Computed values

BaSrTi2O6 (R3m), +2% biaxial strain in the (0001) plane by PBEsol -> volume 12.7 Å³ per atom